DFT results

With RPBE//r²SCAN+rVV10, we obtain for the reaction Cu* + CH3OH(g) → Cu(OCH3)* + H* (on O) at a top Cu atom (originally bonded to 1 O) on clean (111) surface of Cu2O (1.24 nm² supercell) (remark: not checked against measurements; its electronic state is in doubt) a reaction energy for uptake of the ligand of -0.06 eV. Calculations on the Fe_Y defect in YAl3N4 in Cm, No. 8 (alloy with an ordered atomic arrangement) with DD-RSH-CAM yield a r_min(Fe–N), charge state q = -1 of 2.02 Å and a Δr(Fe) from the lattice site, q = -1 of 0.05 Å. Calculations on the reaction SiCl2(g) + H* → SiHCl2* (insertion in a surface bond) at a surface Si atom on H-covered Si(001)-2×1, strained by +3.0% in its plane (2.51 nm² cell) with RPBE//r²SCAN+rVV10 (remark: not checked against measurements) yield an activation barrier relative to the adsorbed state of 0.50 eV, an ETS − E(separated reactants) of 0.71 eV, a barrier for the reverse reaction of 1.81 eV and an overall energy barrier (largest rise from any state to a later one) of 0.71 eV. With LAK on r²SCAN geometries, we obtain for an O atom (bonded to 3 In and 1 Ga at 1.89 to 2.27 Å) in amorphous InGaZnO4 cooled from the melt at 270 K/ps (no defects, quench #5) (remark: such values missed their lab check; a learned potential made the glass; the sign means little, as η is near 1) a NQCC C_Q for ¹⁷O of 1.89 MHz. With r²SCAN on r²SCAN+rVV10 geometries, we obtain for an F atom (bonded to C; one of 3 alike) of intact adsorbed CF3COOH on Mo(110)-(2×1) with 0.5 ML of O in threefold hollow sites (at a coverage of 0.89/nm²) (remark: at best metastable, as a reacted form is lower) a Q_Bader of F (ground state) of -0.66 e, a final-state partial charge on F from Bader analysis, including the charge of the core hole of 0.05 e and an adsorbate Bader electron gain in the core-hole state (overstates charge transfer) of 0.55. With rev-vdW-DF2, we obtain for the reaction TaF5* + AlI2* → TaF4* + AlFI2* on Al-terminated Al3Ta(110) a Ta-F bond length in the transition state (breaking bond) of 2.60 Å, a F–Al distance in the transition state, forming bond of 2.63 Å, a transition-state imaginary-mode wavenumber with immobile slab atoms, sign dropped of 150 1/cm, a Q_ads^TS (Bader, net) of -2.59 e and a ΔZPE‡ (forward) of -0.02 eV. With r²SCAN+rVV10, we obtain for polar orthorhombic (Pca21) Hf0.5Zr0.5O2 with Si on 6.25% of the cation sites ((001)-oriented film at -2% biaxial strain, single Hf15Zr15Si2O64 special quasirandom structure) a crystallographic density of 8.162 g/cm^3 and an ω_eff of the polar phonons of 305 1/cm. With HSE06 on r²SCAN+rVV10 geometries, we obtain for a freestanding (001)-oriented monoclinic Hf0.5Zr0.5O2 (P21/c) thin film with a thickness of 6 cation layers (hafnium and zirconium occupying alternate planes, 1 H2O added to each face of the 27 Å² cell) (remark: not checked against measurements; sensitive to the arrangement of H; the k-mesh can miss a band edge) an ionization energy (IE) on the side with the higher vacuum energy of 7.87 eV, an IP (surface with the lower vacuum level) of 7.77 eV, a depth of the conduction band minimum below the higher of the two surface vacuum levels of 2.36 eV, an E_vac − E_CBM on the side where the vacuum level is lower of 2.26 eV and a calculated electronic band gap (counting any surface states) of 5.51 eV.